- V_O+H complex in a-InGaO with In:Ga = 1:5, charge 0, H coordinated to Ga at 1.57 Å, nearest-neighbour O of H at 2.66 Å: r2SCAN meta-GGA (remark: a learned potential made the glass) Bader charge on H -0.41 e